compound; symmetry; case; functional; electron affinity χ [eV]
CuBiO3; -; (001) film, about 13 Å thick (on the ordered crystal's own axes), with Sb for the outermost Bi; HSE06 hybrid DFT; 5.24
Ag2 As1 Na1 O4(100) surface; I-42m, no. 121; 4.9 Å thin film; HSE06 hybrid DFT; 3.31
Al1 Au1 S2(101) surface; P42/m, no. 84; 16.7 Å thin film; mTASK; 2.70
O6 Sn1 Ta2(010) surface; C2/m, no. 12; 5.8 Å thin film; r2SCAN meta-GGA; 2.95